DFT results

| formula | symmetry | case | theory | remark | average DOS within approximately ±0.4 eV of the Fermi level [states/eV per atom] |
|---|---|---|---|---|---|
| YSc2Hf3N6 | C2/m | neutral Hf-site vacancy (site 2 of 2), 36-atom supercell | optB88-vdW | - | 0.193 |
| GaB2As2Sb | Cm | neutral As-site vacancy, 30-atom supercell | LDA | doubtful: a label or description may not fit the structure that was computed | 0.150 |
| Nb15ReRh16 | I4/mmm | - | r2SCAN+SOC | - | 0.756 |
| MgRh3In2 | Cmmm | - | v2-sregTM | - | 0.270 |